{"formula": "silicon", "case": "C interstitial defect paired with an O interstitial defect, charge +1, spin 1/2, about Cs symmetry, nucleus: Si with 1 O at 1.77 Å, 1 C at 1.82 Å and 3 Si at 2.32 to 2.59 Å, 1.82 Å from the atom with the most spin, mean of 2 alike", "xc": "DD-PBE0 on HSE06 geometries", "remark": "sensitive to the k-mesh; rough, as it's sensitive to the k-mesh; the isotropic part lacks core polarization", "isotropic ²⁹Si hyperfine parameter A_iso [MHz]": 29.4, "A_dip(²⁹Si) (A∥ = A_iso + 2A_dip) [MHz]": 0.45}